Calculated properties

ScAl3C3(0001)/Ge(111) stack
functional: r2SCAN+rVV10
work of separation (WoS): 1.75 J/m²
minimum interfacial distance: 2.17 Å
interfacial dipole energy: -2.97 eV

PtGe(011)/CaH2(001) interface
functional: r2SCAN+rVV10 with HSE06 band edges
remark: this method failed a lab check: a barrier's change between two metals on one substrate
n-SBH: 1.43 eV
p-SBH: 2.70 eV